Within optB88-vdW//rev-vdW-DF2, Ru(acac)3 adsorbed on Ru(10-15) precovered with 5.9 Al per nm² (1.69 nm² cell, acac: acetylacetonate) (remark: the same calculation in rev-vdW-DF2 missed its lab check on clean surfaces) is found to have an adsorption energy (negative if bound) of -2.88 eV.

Within optB88-vdW//rev-vdW-DF2, CH3CCH adsorbed on Si/Ti-terminated Ti5Si3(0001) (remark: the same calculation in rev-vdW-DF2 missed its lab check; the program warned about an electronic state) is found to have an adsorption energy (negative if bound) of -4.18 eV and a formation energy (against CH4(g) and H2(g)) of 0.59 eV.

adsorbed AlH₂(CH₃) on the Al/Cu-terminated (001) facet of the η2 phase of CuAl (lattice parameters a > c > b) was studied in optB88-vdW//rev-vdW-DF2 (remark: the same calculation in rev-vdW-DF2 missed its lab check), where its adsorption energy (negative if bound) equals -2.23 eV and its formation energy (against Al(s), CH4(g) and H2(g)) equals -0.82 eV.

Within rev-vdW-DF2, CH3CH2I adsorbed on Mo(110) precovered with 1.8 CH2CHCHCH2 per nm² (1.12 nm² cell) (remark: this method missed its lab check on clean surfaces; the layer has a lower arrangement that the search missed) is found to have an adsorption energy (negative if bound) of -1.23 eV and a change in adsorption energy from the clean surface (positive if weaker) of 0.17 eV.